When lithium silver sulfide (LiAgS) (space group Pmn2<sub>1</sub>) is calculated with PET-OMAD-S (machine-learned potential), the volume is 17.1 Å³/atom.